At the DFT-HSE06 level, Co3Pd2Ni3 (P3m1) shows a theoretical band gap of 0.00 eV. At the DFT-HSE06 level, SrGeS$_{3}$ (Pm$\bar{3}$m, #221) shows a theoretical band gap of 0.00 eV. In experiments on ZnS (sphalerite, F-43m), the band gap is 3.6 eV (at Γ). At the DFT-HSE06 level, ZnS (P6$_{3}$mc, #186) shows a theoretical band gap of 3.33 eV. At the SOGGA11 level, NbHfSe$_{2}$Te$_{2}$ (C2/m, #12) (-1% biaxial strain in the (100) plane) shows a theoretical band gap of 0.00 eV. According to DFT-PBEsol, HfMgTe$_{2}$ (P6$_{3}$/mmc, #194) has a theoretical band gap of 0.00 eV. According to DFT-PBEsol, PtNa$_{2}$C$_{6}$N$_{6}$ (P$\bar{3}$1m, #162) (+1% biaxial strain in the (0001) plane) has a theoretical band gap of 5.68 eV. At the r2SCAN+rVV10 level, Re$_{2}$Mo$_{2}$S$_{3}$Te$_{5}$ (P3m1, #156) (at 2 GPa) shows a theoretical band gap of 0.00 eV. According to DFT-HSE06, URb$_{2}$F$_{6}$ (P$\bar{6}$2m, #189) has a theoretical band gap of 3.54 eV.